Simulation summary

Compound; Case; Functional; Remark; Result
aqueous-phase attack of the H2PO4⁻ ion that cleaves the Si–N bond of Si(NH2)2(OH)-N(SiH3)2 (a cluster representing silicon nitride); 3 further explicit waters, etchant at 1 mol/L, associative path; PBE0-D3(BJ)/SMD//B3LYP-D4; this method missed its lab check; "Gibbs energy ΔG at 25 °C of the third intermediate (an adduct) referenced to infinitely separated reactants 8.2 kJ/mol; ΔG(TS4) vs. separated reactants (Si–N cleavage, 25 °C) 11.4 kJ/mol; ΔG of the product complex vs. separated reactants (25 °C) -22.4 kJ/mol"
the aqueous cleavage of the Si-H bond of SiH2(NH2)-H (a cluster model of hydrogen-rich nitride or polysilazane) by F⁻; 3 further explicit waters, etchant at 1 mol/L, associative path; PBE0-D3(BJ)/SMD//B3LYP-D4; this method missed its lab check; "Gibbs energy ΔG at 25 °C of the third intermediate (an adduct) referenced to infinitely separated reactants 31.0 kJ/mol; ΔG(TS4) vs. separated reactants (Si–H cleavage, 25 °C) 61.3 kJ/mol; free energy of the fourth intermediate referenced to the isolated reactants, bond broken with a new group on the centre, T = 25 °C 31.3 kJ/mol; G(TS5) − G(separated reactants) at 25 °C for the step with 2 H transfers 38.5 kJ/mol; ΔG of the product complex vs. separated reactants (25 °C) -48.9 kJ/mol"
HF2⁻ attack on a Zr(OH)3-OZr(OH)3 cluster representing ZrO2 with Zr–O bond rupture in aqueous medium; 1 further explicit water, etchant at 1 mol/L, a path on which the metal first binds the new group; ωB97M-V/SMD//B3LYP-D4; "this method missed its lab check; includes the metal's uptake of water; the metal may hold too few waters; with so few waters the separated reactants lie too high, so the etchant seems too reactive; forms with a further bridge, which can be much lower, were left out"; "G(INT3) − G(separated reactants) at 25 °C with the bond intact and a new non-water group bound to the metal -123.9 kJ/mol; ΔG of the product complex vs. separated reactants (25 °C) -72.9 kJ/mol"
H2O2-driven scission of the Hf–O bond of Hf(OH)3–OTi(OH)3, a cluster model of doped or mixed HfO2, in aqueous solution without O–O scission; 3 further explicit waters, etchant at 1 mol/L, a path on which the metal first binds the new group; ωB97M-V/C-PCM//B3LYP-D4; "this method missed its lab check; includes the metal's uptake of water; the metal may hold too few waters; forms with a further bridge, which can be much lower, were left out"; "G(INT3) − G(separated reactants) at 25 °C with the bond intact and a new non-water group bound to the metal -53.7 kJ/mol; ΔG(TS4) vs. separated reactants (Hf–O cleavage, 25 °C) -23.2 kJ/mol"
the aqueous cleavage of the Si-N bond of Si(NH2)(OH)2-N(SiH3)2 (a cluster model of silicon nitride) by F⁻ with NH4⁺; 3 further explicit waters, etchant at 1 mol/L, its parts already together, associative path; PBE0-D3(BJ)/SMD//B3LYP-D4; this method missed its lab check; "Gibbs energy ΔG at 25 °C of the third intermediate (an adduct) referenced to infinitely separated reactants 26.0 kJ/mol; ΔG(TS4) vs. separated reactants (Si–N cleavage, 25 °C) 42.3 kJ/mol; ΔG of the product complex vs. separated reactants (25 °C) -34.3 kJ/mol"
SiF3–NHBH2 + H3O⁺(aq) (Si–N acid hydrolysis, SiBN cluster model); 3 further explicit waters, etchant at 1 mol/L, associative path; ωB97M-V/C-PCM//B3LYP-D4; "this method missed its lab check; probably too high, as the hydronium must stay beside the bond"; "Gibbs energy ΔG at 25 °C of the third intermediate (an adduct) referenced to infinitely separated reactants 50.0 kJ/mol; ΔG‡ of TS4 measured from the separated reactants at 25 °C (Si–N scission and H transfer) 89.6 kJ/mol; ΔG of the product complex vs. separated reactants (25 °C) 20.6 kJ/mol"
aqueous cleavage of the Si-Si bond of SiH(NH2)2-SiH3 (a cluster model of silicon-rich nitride) by water; 3 further explicit waters, in pure water, associative path; LC-ωPBE-D3(BJ)/SMD//B3LYP-D4; this method missed its lab check; "Gibbs energy ΔG at 25 °C of the third intermediate (an adduct) referenced to infinitely separated reactants -23.3 kJ/mol; Gibbs energy of the fourth transition state relative to the separated reactants (Si-Si breaks, 25 °C) 16.1 kJ/mol; free energy of the fourth intermediate referenced to the isolated reactants, bond broken with a new group on the centre, T = 25 °C -18.1 kJ/mol; Gibbs free energy of TS5 (H transfer) relative to the separated reactants at 25 °C -13.6 kJ/mol; ΔG of the product complex vs. separated reactants (25 °C) -119.0 kJ/mol"
aqueous cleavage of the Si-O bond of SiF3-OAl(OH)3⁻ (a cluster model of a silicate of Al) by water; 3 further explicit waters, in pure water, associative path; PBE0-D3(BJ)/SMD//B3LYP-D4; "this method missed its lab check; includes the metal's uptake of water; the metal may hold too few waters; forms with a further bridge, which can be much lower, were left out"; "Gibbs energy ΔG at 25 °C of the third intermediate (an adduct) referenced to infinitely separated reactants 10.5 kJ/mol; Gibbs free energy of TS4 (Si–O bond formation) relative to the separated reactants at 25 °C 37.1 kJ/mol; ΔG of adduct intermediate IM4 with respect to the separate reactants at 25 °C 29.2 kJ/mol; G(fifth intermediate, adduct) − G(separated reactants) at 25 °C 35.9 kJ/mol; G(TS6, Si-O breaking) − G(separated reactants) at 25 °C 51.5 kJ/mol; ΔG of the product complex vs. separated reactants (25 °C) 11.6 kJ/mol"
aqueous cleavage of the Si-O bond of Si(NH2)2(OH)-OSiH3 (a cluster model of silicon oxynitride) by HO2⁻ (keeping its O-O bond); 3 further explicit waters, etchant at 1 mol/L, associative path; ωB97M-V/SMD//B3LYP-D4; this method missed its lab check; "Gibbs energy ΔG at 25 °C of the third intermediate (an adduct) referenced to infinitely separated reactants 11.4 kJ/mol; ΔG(TS4) vs. separated reactants (Si–O cleavage, 25 °C) 48.3 kJ/mol; ΔG of the product complex vs. separated reactants (25 °C) 10.0 kJ/mol"
Si–O bond-breaking reaction of the HF2⁻ anion with the tin silicate cluster SiF3-OSn(OH)3 in water; 3 further explicit waters, etchant at 1 mol/L, associative path; LC-ωPBE-D3(BJ)/SMD//B3LYP-D4; "this method missed its lab check; includes the metal's uptake of water; the metal may hold too few waters; forms with a further bridge, which can be much lower, were left out"; "Gibbs energy ΔG at 25 °C of the third intermediate (an adduct) referenced to infinitely separated reactants -63.4 kJ/mol; ΔG of adduct intermediate IM4 with respect to the separate reactants at 25 °C -63.8 kJ/mol; G(TS5, Si–O cleavage) − G(separated reactants) at 25 °C -33.1 kJ/mol; ΔG of the product complex vs. separated reactants (25 °C) -79.4 kJ/mol"
the aqueous cleavage of the Si-O bond of SiF3-OZr(OH)3 (a cluster model of a silicate of Zr) by OH⁻; 3 further explicit waters, etchant at 1 mol/L, associative path; ωB97M-V/SMD//B3LYP-D4; "this method missed its lab check; includes the metal's uptake of water; the metal may hold too few waters; forms with a further bridge, which can be much lower, were left out"; "Gibbs energy ΔG at 25 °C of the third intermediate (an adduct) referenced to infinitely separated reactants -87.6 kJ/mol; ΔG(TS4) vs. separated reactants (Si–O cleavage, 25 °C) -56.1 kJ/mol; ΔG of the product complex vs. separated reactants (25 °C) -88.3 kJ/mol"
the aqueous cleavage of the Si-O bond of SiF3-OSi(OH)3 (a cluster model of SiO2) by H3PO4; 4 further explicit waters, etchant at 1 mol/L, associative path; ωB97M-V/C-PCM//B3LYP-D4; this method missed its lab check; "Gibbs energy ΔG at 25 °C of the third intermediate (an adduct) referenced to infinitely separated reactants 27.4 kJ/mol; ΔG of adduct intermediate IM4 with respect to the separate reactants at 25 °C 49.4 kJ/mol; ΔG of the product complex vs. separated reactants (25 °C) 28.8 kJ/mol"
HF2⁻ attack on an InCl2(H2O)-OIn(OH)2(H2O) cluster representing In2O3 with In–O bond rupture in aqueous medium; 3 further explicit waters, etchant at 1 mol/L, a path on which the metal first binds the new group; ωB97M-V/SMD//B3LYP-D4; "this method missed its lab check; includes the metal's uptake of water; the metal may hold too few waters; forms with a further bridge, which can be much lower, were left out"; "G(INT3) − G(separated reactants) at 25 °C with the bond intact and a new non-water group bound to the metal -48.2 kJ/mol; ΔG‡ of TS4 measured from the separated reactants at 25 °C (In–O scission and H transfer) -44.3 kJ/mol; ΔG of the product complex vs. separated reactants (25 °C) -54.3 kJ/mol"
the aqueous cleavage of the Si-N bond of SiF3-NHSi(NH2)3 (a cluster model of silicon nitride) by water (helped by H3PO4); 3 further explicit waters, etchant at 1 mol/L, associative path; LC-ωPBE-D3(BJ)/SMD//B3LYP-D4; this method missed its lab check; "Gibbs energy ΔG at 25 °C of the third intermediate (an adduct) referenced to infinitely separated reactants -36.4 kJ/mol; ΔG(TS4) vs. separated reactants (Si–N cleavage, 25 °C) -28.2 kJ/mol; ΔG of the product complex vs. separated reactants (25 °C) -63.0 kJ/mol"
aqueous Si(NH2)3-OSiH3 + H3PO4 + H3O⁺ reaction (Si–O cleavage, silicon oxynitride cluster model); 3 further explicit waters, etchant at 1 mol/L, its parts already together, associative path; ωB97M-V/C-PCM//B3LYP-D4; this method missed its lab check; "Gibbs energy ΔG at 25 °C of the third intermediate (an adduct) referenced to infinitely separated reactants -139.0 kJ/mol; ΔG‡ of TS4 measured from the separated reactants at 25 °C (Si–O scission and H transfer) -54.4 kJ/mol; ΔG of the product complex vs. separated reactants (25 °C) -73.5 kJ/mol"
aqueous cleavage of the Ge-O bond of Ge(OH)3-OSiH3 (a cluster model of SiGe's oxide) by oxalic acid; 3 further explicit waters, etchant at 1 mol/L, associative path; LC-ωPBE-D3(BJ)/SMD//B3LYP-D4; this method missed its lab check; "Gibbs energy ΔG at 25 °C of the third intermediate (an adduct) referenced to infinitely separated reactants 5.0 kJ/mol; ΔG of adduct intermediate IM4 with respect to the separate reactants at 25 °C 12.5 kJ/mol; Gibbs free energy of TS5 (H transfer) relative to the separated reactants at 25 °C 24.6 kJ/mol; G(fifth intermediate, adduct) − G(separated reactants) at 25 °C 24.2 kJ/mol; ΔG(INT6) vs. separated reactants (adduct, 25 °C) 38.0 kJ/mol; free energy of the seventh TS referenced to infinitely separated reactants (Ge–O breaks) at 25 °C 39.5 kJ/mol"
the aqueous cleavage of the Si-N bond of SiF3-N(SiH3)2 (a cluster model of silicon nitride) by HF; 2 further explicit waters, etchant at 1 mol/L, associative path; DLPNO-CCSD(T)/CBS//B3LYP-D4 plus ωB97M-V/SMD solvation; this method missed its lab check; "Gibbs energy ΔG at 25 °C of the third intermediate (an adduct) referenced to infinitely separated reactants -14.2 kJ/mol; ΔG of the product complex vs. separated reactants (25 °C) -25.8 kJ/mol"
aqueous cleavage of the Si-Si bond of SiH2(NH2)-SiH3 (a cluster model of silicon-rich nitride) by F⁻; 3 further explicit waters, etchant at 1 mol/L, associative path; ωB97M-V/C-PCM//B3LYP-D4; this method missed its lab check; "Gibbs energy ΔG at 25 °C of the third intermediate (an adduct) referenced to infinitely separated reactants 16.3 kJ/mol; Gibbs energy of the fourth transition state relative to the separated reactants (Si-Si breaks, 25 °C) 35.1 kJ/mol; free energy of the fourth intermediate referenced to the isolated reactants, bond broken with a new group on the centre, T = 25 °C -6.7 kJ/mol; Gibbs free energy of TS5 (H transfer) relative to the separated reactants at 25 °C 5.9 kJ/mol; ΔG of the product complex vs. separated reactants (25 °C) -79.6 kJ/mol"